First-principles data

Within DFT-PBE, W₃SO₁₂ (space group No. 47) is found to have a formation energy of -1.56 eV per atom.
Ag2CrSiO5 (space group P4/nmm) was studied in PBE+U, where its net magnetic moment equals 0.23 μB per atom.
Ge₇Si (space group No. 38) ([001], [100] shear strain component = +2.25%) was studied in GFN1-xTB (tight binding), where its energy relative to the unstrained cell equals 1.540 meV/atom and its shear stress equals 0.907 GPa.
NiCo₃Si₄ (space group No. 146) ((112̄0) in-plane biaxial strain of +2%, no out-of-plane cell relaxation) was studied in DFT (LDA), where its computed band gap equals 0.00 eV.